Calculated properties

Q: What does r2SCAN+D3(BJ)-ATM give for VNbSe4 (P21/c)?
A: The magnetic moment is 0.33 μB/atom.